Computed values

GGA-PBEsol predicts that an Al substitutional on Mg (Al_Mg) in MgLaNi2P2 in P-3m1, no. 164 (1 in 4) has a substitution energy E_sub of -0.14 eV. MACE-MPA-0 (machine-learned potential) gives a Te substitutional on Cl (Te_Cl) in Rb2KRhCl6 in P-3m1, no. 164 (1 in 18) a substitution energy E_sub of 2.34 eV. TM gives a Sb substitutional on Si (Sb_Si) (site 1 of 2) in MoSi7C8 in I-4m2, no. 119 (1 in 14) (remark: doubtful: it includes the strain energy of another functional's geometry) a substitution energy E_sub of 3.60 eV. HSE06 hybrid DFT gives a Zn substitutional on Al (Zn_Al) (next to 6 Al, 2 Cu and 4 Mo) in Mo4NiCuAl10 in Pmmm, no. 47 (1 in 20) a substitution energy E_sub of -0.21 eV. r2SCAN+D4 gives a C substitutional on N (C_N) (site 3 of 7) in In3GaAl3N7 in R3m, no. 160 (1 in 21) a substitution energy E_sub of 3.94 eV. r2SCAN+rVV10 gives a Ni substitutional on Ti (Ni_Ti) in C54-titanium disilicide (1 in 12) (remark: doubtful: it includes the strain energy of another functional's geometry) a substitution energy E_sub of 2.31 eV. r2SCAN+D3(BJ) predicts that Cl substituting for O in Sr2CoO2Br2 in I4/mmm (1 in 10) has a substitution energy E_sub of 2.40 eV. r2SCAN meta-GGA gives a Ba substitutional on Sr (Ba_Sr) in SrCa2YPt in P2/m, no. 10 (1 in 6) (remark: doubtful: it includes the strain energy of another functional's geometry) a substitution energy E_sub of 0.00 eV. GGA-PBEsol gives a Sb substitutional on Mg (Sb_Mg) (site 2 of 2) in Mg6CdZnO8 in Cmmm, no. 65 (1 in 12) a substitution energy E_sub of 6.79 eV. r2SCAN meta-GGA predicts that an As substitutional on C (As_C) in Ge5Si2C in Cmm2, no. 35 (1 in 4) has a substitution energy E_sub of -1.92 eV. r2SCAN+D3(BJ)-ATM predicts that a Hf substitutional on Sn (Hf_Sn) in hexagonal PtSn (1 in 16) has a substitution energy E_sub of -0.90 eV. MACE-MPA-0 (machine-learned potential) gives a vanadium substitutional on Zr in ZrRuNiIn in F-43m, no. 216 (1 in 8) a substitution energy E_sub of 1.20 eV.